Simulation summary

PtCrO4 in I4_1md, No. 109 was studied in r²SCAN, where its ε_2 at 0.5 eV excluding the intraband (Drude) term equals 11, its ε_2 at 0.75 eV excluding the intraband (Drude) term equals 4.3, its ε_2 at 1 eV excluding the intraband (Drude) term equals 2.7, its ε_2 at 1.25 eV excluding the intraband (Drude) term equals 2.1, its ε_2 at 1.5 eV excluding the intraband (Drude) term equals 1.8 and its ε_2 at 2 eV excluding the intraband (Drude) term equals 2.2.
Y3ScAg4 in P4/mmm, No. 123 was studied in r²SCAN, where its ε_2 at 3 eV excluding the intraband (Drude) term equals 6.2 and its ε_2 at 5 eV excluding the intraband (Drude) term equals 5.5.
Within r²SCAN, ScTiIr2 in P4/mmm, No. 123 is found to have an ε_2 at 0.5 eV excluding the intraband (Drude) term of 45, an ε_2 at 0.75 eV excluding the intraband (Drude) term of 34, an ε_2 at 1 eV excluding the intraband (Drude) term of 27, an ε_2 at 1.25 eV excluding the intraband (Drude) term of 19, an ε_2 at 1.5 eV excluding the intraband (Drude) term of 19 and an ε_2 at 2 eV excluding the intraband (Drude) term of 17.
Within r²SCAN, Y2RhPt in Pmc2_1, No. 26 is found to have an ε_2 at 0.5 eV excluding the intraband (Drude) term of 61, an ε_2 at 0.75 eV excluding the intraband (Drude) term of 33, an ε_2 at 1 eV excluding the intraband (Drude) term of 34, an ε_2 at 1.25 eV excluding the intraband (Drude) term of 31, an ε_2 at 1.5 eV excluding the intraband (Drude) term of 26 and an ε_2 at 2 eV excluding the intraband (Drude) term of 19.
Within r²SCAN, Zr4NbAl3 in P4/mmm, No. 123 is found to have an ε_2 at 0.5 eV excluding the intraband (Drude) term of 56, an ε_2 at 0.75 eV excluding the intraband (Drude) term of 35, an ε_2 at 1 eV excluding the intraband (Drude) term of 36, an ε_2 at 1.25 eV excluding the intraband (Drude) term of 40, an ε_2 at 1.5 eV excluding the intraband (Drude) term of 40 and an ε_2 at 2 eV excluding the intraband (Drude) term of 29.
Ca2LaIr in Cmcm, No. 63 was studied in r²SCAN+rVV10, where its ε_2 at 0.5 eV excluding the intraband (Drude) term equals 56, its ε_2 at 0.75 eV excluding the intraband (Drude) term equals 37, its ε_2 at 1 eV excluding the intraband (Drude) term equals 35, its ε_2 at 1.25 eV excluding the intraband (Drude) term equals 24, its ε_2 at 1.5 eV excluding the intraband (Drude) term equals 18 and its ε_2 at 2 eV excluding the intraband (Drude) term equals 13.
Within r²SCAN, Sc5ZrN4 in C2/m, No. 12 is found to have an ε_2 at 0.5 eV excluding the intraband (Drude) term of 43, an ε_2 at 0.75 eV excluding the intraband (Drude) term of 32, an ε_2 at 1 eV excluding the intraband (Drude) term of 23, an ε_2 at 1.25 eV excluding the intraband (Drude) term of 17, an ε_2 at 1.5 eV excluding the intraband (Drude) term of 15 and an ε_2 at 2 eV excluding the intraband (Drude) term of 10.
La2Ir5P3 in Ibam, No. 72 was studied in r²SCAN, where its ε_2 at 3 eV excluding the intraband (Drude) term equals 13 and its ε_2 at 5 eV excluding the intraband (Drude) term equals 9.3.